{"compound": "a Si vacancy near the interface of SiO2 on relaxed Si0.25Ge0.75(001)", "system": "8.0 Å into the Si0.25Ge0.75 from interface 1, at a site bonded to 3 Ge + 1 Si", "method": "HISS", "remark": "one site in one model; one charge is only metastable; includes a wider rearrangement of the stack; not converged with the cell's size; the same calculation in HSE06 missed its lab check", "(-3/-4) charge transition level above the VBM of Si0.25Ge0.75 [eV]": 1.43}